r2SCAN+U run on LiMgFeF6 (Cmmm) finished: formation energy per atom = -3.16 eV/atom
r2SCAN+U+rVV10 run on MnCl2 (manganese dichloride) (P-1, No. 2) finished: formation energy per atom = -1.63 eV/atom [experimental value: MnCl2 (scacchite, R-3m): formation enthalpy = -481.3 kJ/mol (298.15 K)]
r2SCAN+rVV10 run on TlPO4 (Cmcm) finished: formation energy per atom = -1.81 eV/atom
r2SCAN run on Li11BiO8 (Cm, No. 8), no spin finished: formation energy per atom = -1.84 eV/atom
PBE run on GdAu (Pm-3m) finished: formation energy per atom = -0.84 eV/atom
PBE run on GdCrS3 (Pnma, No. 62) finished: formation energy per atom = -1.40 eV/atom
rev-vdW-DF2 run on MoTe4Br (P-1, No. 2) finished: formation energy per atom = -0.23 eV/atom
r2SCAN+U run on BiNiReO6 (P-1, No. 2) finished: formation energy per atom = -1.57 eV/atom
r2SCAN+rVV10 run on KNi2Se2 (I4/mmm, No. 139) finished: formation energy per atom = -0.63 eV/atom
PBEsol run on La2CdAl3 (R-3m, No. 166) finished: formation energy per atom = -0.46 eV/atom
r2SCAN+U run on CsFeW2O8 (P-3m1) finished: formation energy per atom = -2.13 eV/atom
r2SCAN+U run on AgMnF4 (P-1, No. 2) finished: formation energy per atom = -2.25 eV/atom
r2SCAN+U run on orthorhombic perovskite magnesium metagermanate, no spin finished: formation energy per atom = -2.25 eV/atom [experimental value: MgGeO3 (phase not stated): formation enthalpy = -1208.3 kJ/mol (298 K)]
r2SCAN run on β-elemental tin (I4_1/amd, No. 141), no spin finished: formation energy per atom = 0.13 eV/atom [experimental value: Sn (grey tin, Fd-3m): formation enthalpy = -2.09 kJ/mol (298 K, relative to white tin)]
r2SCAN run on LaMg2Ni (Cmcm, No. 63) finished: formation energy per atom = -0.21 eV/atom
PBEsol run on K2MnF5 (potassium pentafluoromanganate(III)) (P-1, No. 2) finished: formation energy per atom = -2.66 eV/atom